We ran rev-vdW-DF2//r²SCAN+rVV10 on the reaction [C2H3O2]* + HfCl4 → Cl* + [C2H3O2]HfCl3* at a full inhibitor layer of acetic acid (bound by AcOH → C2H3O2* + ½ H2; 5.2 per nm²) on bare cubic TaN(100), distorted (cell footprint 1.54 nm²) (remark: not checked against measurements; its electronic state is in doubt; the ideal slab's distortion is peculiar to this cell) and found that its ΔE‡ (from the adsorbed state) is 0.98 eV.

When the initial uptake of tetrakis(ethylmethylamido)hafnium with no inhibitor on bare Cu(111) versus 4H-SiC(0001), with one OH on each top Si atom (precursor pressure of 10 Pa) is calculated with transition-state theory on r²SCAN+rVV10 (no better than guessing on published processes) (remark: this method missed its lab check on sticking probabilities; first steps on ideal surfaces, not a film's selectivity; this approach missed its lab check on selectivity; uptake on Cu(111) may be too high), the lg of the uptake rate on Cu(111) relative to that on hydroxylated SiC, at 150 °C is 0.3, the lg of the uptake rate on Cu(111) relative to that on hydroxylated SiC, at 250 °C is 1.5 and the lg of the uptake rate on Cu(111) relative to that on hydroxylated SiC, at 350 °C is 2.4.

We ran rev-vdW-DF2//r²SCAN+rVV10 on the reaction HfCl4 → HfCl3* + Cl* at a full inhibitor layer of butyltrihydroxysilane (bound by Si(nBu)(OH)3 + OH* → SiC4H11O3* + H2O; 4.2 per nm²) on amorphous HfO2 with 6.7 OH per nm² (1.19 nm² cell) (remark: not checked against measurements; one patch of a glass that a learned potential made; the reference layer relaxed to a lower form) and found that its reaction energy with the products still adsorbed, referenced to the separated reactants is 0.27 eV.

When the reaction RuCpEt(CO)2 → Ru(C5H5)(CO)2* + Et* (RuCpEt(CO)2 = dicarbonyl(cyclopentadienyl)(ethyl)ruthenium) at a full inhibitor layer of acetic acid (bound by AcOH → C2H3O2* + ½ H2; 5.6 per nm²) on clean TiN(100) (cell footprint 1.78 nm²) is calculated with r²SCAN+rVV10 (remark: not checked against measurements; a product has no bond to the surface, and might desorb; other bonds change too), the reaction energy with the products still adsorbed, referenced to the separated reactants is 1.53 eV.

When triisobutylaluminium adsorbed on a full inhibitor layer of (dimethylamino)trimethylsilane (bound by SiMe3(NMe2) → SiC5H14N* + ½ H2; 1.9 per nm²), less one molecule per cell, on bare Ru(0001) (1.57 nm² cell) is calculated with transition-state theory on optB88-vdW//r²SCAN+rVV10 (remark: not checked against measurements; with estimated vibrations), the Arrhenius E_des for intact molecular desorption at 250 °C is 2.36 eV, the log10 of the molecular desorption rate constant in s⁻¹ at 150 °C is -8.6, the log10 of the molecular desorption rate constant in s⁻¹ at 250 °C is -3.2 and the log10 of the molecular desorption rate constant in s⁻¹ at 350 °C is 0.4.

When the reaction Ru(dmpd)* + H2 → RuH(dmpd)* + H* (with that H on an atom that held the fragment) on amorphous WO3 with 4.1 OH per nm² (a model of tungsten's native oxide), carrying the product of O-H* + Ru(dmpd)2 → O-Ru(dmpd)* + Hdmpd (1.46 nm² cell, gas at 10 Pa) is calculated with transition-state theory on optB88-vdW//r²SCAN+rVV10 (remark: not checked against measurements; an unconfirmed saddle; one patch of a glass that a learned potential made; the path was followed in a higher electronic state; the precursor's own reaction is doubtful; with estimated vibrations), the log10 of the forward rate constant from the adsorbed state (s⁻¹) at 250 °C is -2.0.

We ran transition-state theory on r²SCAN+rVV10 on the reaction [C6H5O]* + Ru(EtCp)2 → EtCp* + [C6H5O]Ru(EtCp) (Ru(EtCp)2 = bis(ethylcyclopentadienyl)ruthenium) at a full inhibitor layer of phenol (bound by phenol + OH* → C6H5O* + H2O; 4.1 per nm²), less one molecule per cell, on amorphous SiO₂ surface bearing 4.1 OH groups per nm² (1.45 nm² slab cell, gas phase at 10 Pa) (remark: not checked against measurements; from a constrained structure, not a true saddle; one patch of a glass that a learned potential made; the slab has a lower form; with estimated vibrations) and found that its Arrhenius Ea of the reaction from the adsorbed state at 250 °C is 4.65 eV, its log10 of the prefactor of the reaction from the adsorbed state in s⁻¹ at 250 °C is 11.1, its log10 of the forward rate constant from the adsorbed state (s⁻¹) at 250 °C is -33.7 and its log10 of the reaction probability at 250 °C is -44.3.

We ran transition-state theory on rev-vdW-DF2//r²SCAN+rVV10 on the reaction MoO2(acac)2 → MoO2(acac)* + acac* (MoO2(acac)2 = bis(acetylacetonato)dioxomolybdenum) on clean (111) facet of Cu (1.48 nm² slab cell, gas phase at 10 Pa) (remark: this method missed its lab check on sticking probabilities; a higher saddle may lie on the way; crowded by its periodic images; the product can fall back, so it assumes a further step that takes 1 s; the saddle may be that of another motion; with estimated vibrations) and found that its common logarithm of the net per-site reaction rate in s⁻¹ at 150 °C, competition from other reactions ignored is -7.1, its common logarithm of the net per-site reaction rate in s⁻¹ at 250 °C, competition from other reactions ignored is -8.4, its common logarithm of the net per-site reaction rate in s⁻¹ at 350 °C, competition from other reactions ignored is -9.8 and its common logarithm of the net per-site reaction rate in s⁻¹ at 450 °C, competition from other reactions ignored is -10.7.

When the reaction Si-H* + Ru(dmbd)(CO)3 → Si-Ru(CO)3(dmbd·H)* (Ru(dmbd)(CO)3 = tricarbonyl(2,3-dimethylbutadiene)ruthenium) on OH/H-terminated Si(100)-(2×1) (one of each per dimer, all OH on the same side of the dimer row) (cell footprint 1.18 nm²) is calculated with HSE06-D3(BJ)//r²SCAN+rVV10 (remark: not checked against measurements), the reaction energy with the products still adsorbed, referenced to the separated reactants is -0.60 eV.

When the reaction Al(iBu)3 → Al(iBu)2* + iBu* (Al(iBu)3 = triisobutylaluminium) at a full inhibitor layer of butanethiol (bound by BuSH → C4H9S* + ½ H2; 6.1 per nm²), less one molecule per cell, on clean (110) facet of W (cell footprint 1.48 nm²) is calculated with r²SCAN+rVV10 (remark: not checked against measurements; from a constrained structure, not a true saddle; the inhibitors move aside, over an unknown barrier; the reference layer relaxed to a lower form), the TS energy relative to separated reactants is 5.49 eV, the ΔE‡ (from the adsorbed state) is 6.22 eV and the transition-state destabilization by the inhibitor (positive if raised), inhibited minus uninhibited surface at their respective best sites is 8.52 eV.

We ran r²SCAN+rVV10 on the reaction Ru(EtCp)* + H2 → RuH* + EtCpH on AlN(0001), with NH2 on three in four of the top Al atoms and NH3 on the rest, carrying the product of N-H* + Ru(EtCp)(dmpd) → N-Ru(EtCp)* + Hdmpd (cell footprint 1.00 nm²) (remark: a structure isn't fully relaxed; the polar slab has an unscreened field; the precursor's own reaction is doubtful) and found that its length of the Ru-H bond created by the reaction, measured in the product is 1.63 Å.

When the reaction MoO2Cl2 → MoO2Cl2* (between the inhibitors) at a full inhibitor layer of hexanethiol (bound by HexSH → C6H13S* + ½ H2; 5.9 per nm²) on clean (110) facet of Mo (1.54 nm² slab cell, gas phase at 10 Pa) is calculated with transition-state theory on rev-vdW-DF2//r²SCAN+rVV10 (remark: not checked against measurements; from a constrained structure, not a true saddle; the inhibitors move aside, over an unknown barrier; the top may be a constrained point on the way into the layer; with estimated vibrations), the Arrhenius Ea of the reaction from the adsorbed state at 400 °C is 2.23 eV, the log10 of the forward rate constant from the adsorbed state (s⁻¹) at 400 °C is -4.5 and the log10 of the reaction probability at 400 °C is -17.8.

We ran transition-state theory on r²SCAN+rVV10 on the reaction O-H* + Ru(EtCp)2 → O-Ru(EtCp)* + EtCpH (Ru(EtCp)2 = bis(ethylcyclopentadienyl)ruthenium) on Cu₂O(100) with 5.6 bridging OH/nm² (model of native copper oxide) (1.43 nm² slab cell, gas phase at 10 Pa) (remark: this method missed its lab check on sticking probabilities) and found that its common logarithm of the net per-site reaction rate in s⁻¹ at 150 °C, competition from other reactions ignored is -12.7, its common logarithm of the net per-site reaction rate in s⁻¹ at 250 °C, competition from other reactions ignored is -10.3, its common logarithm of the net per-site reaction rate in s⁻¹ at 350 °C, competition from other reactions ignored is -8.8 and its common logarithm of the net per-site reaction rate in s⁻¹ at 450 °C, competition from other reactions ignored is -7.7.

When the reaction [C6H5O]* + HfCl4 → Cl* + [C6H5O]HfCl3 at a full inhibitor layer of phenol (bound by phenol → C6H5O* + H*; 1.7 per nm²), less one molecule per cell, on amorphous Si₃N₄ with 4.3×10¹⁴ cm⁻² NH₂ and 4.3×10¹⁴ cm⁻² NH (cell footprint 1.16 nm²) is calculated with rev-vdW-DF2//r²SCAN+rVV10 (remark: not checked against measurements; its edge-sharing tetrahedra may be unusually reactive; one patch of a glass that a learned potential made; the slab has a lower form), the reaction energy with the products still adsorbed, referenced to the separated reactants is -0.80 eV and the net reaction energy with reactants and products at infinite separation is 0.22 eV.

We ran HSE06-D3(BJ)//r²SCAN+rVV10 on the reaction Ru(EtCp)2 → C14H17Ru* + H* (by C-H scission, and then H2O leaves to the gas; Ru(EtCp)2 = bis(ethylcyclopentadienyl)ruthenium) at a full inhibitor layer of butanethiol (bound by BuSH + OH* → C4H9S* + H2O; 4.1 per nm²), less one molecule per cell, on amorphous MoO₃ with 4.1 × 10¹⁴ OH/cm² (model of Mo native oxide) (cell footprint 1.46 nm²) (remark: not checked against measurements; one patch of a glass that a learned potential made) and found that its TS energy relative to separated reactants is 1.19 eV, its ΔE‡ (from the adsorbed state) is 2.03 eV and its transition-state destabilization by the inhibitor (positive if raised), inhibited minus uninhibited surface at their respective best sites is 1.20 eV.

When the reaction RuCp2 → Ru(C5H5)* + C5H5* (RuCp2 = bis(cyclopentadienyl)ruthenium) on Al₂O₃ (amorphous, bare surface) (1.11 nm² slab cell, gas phase at 10 Pa) is calculated with transition-state theory on optB88-vdW//r²SCAN+rVV10 (remark: r2SCAN+rVV10 missed its lab check on sticking probabilities; a lower path may exist; includes a rearrangement of the surface; one patch of a glass that a learned potential made; the product can fall back, so it assumes a further step that takes 1 s), the common logarithm of the net per-site reaction rate in s⁻¹ at 150 °C, competition from other reactions ignored is -18.3, the common logarithm of the net per-site reaction rate in s⁻¹ at 250 °C, competition from other reactions ignored is -15.8, the common logarithm of the net per-site reaction rate in s⁻¹ at 350 °C, competition from other reactions ignored is -15.2 and the common logarithm of the net per-site reaction rate in s⁻¹ at 450 °C, competition from other reactions ignored is -14.8.